Computed values

## La2Ga2O2Se3S [Pmc21]
DFT-r2SCAN results
direction-averaged optical dielectric constant: 6.973
n$_{∞}$ (orientational average): 2.641

## zircon lutetium orthovanadate, 6 GPa
DFT-HSE06 results
computed direct gap E$_{g}$,dir: 4.527 eV
experiment: LuVO4 (I41/amd) at ambient pressure: band gap 3.8 eV (single crystal)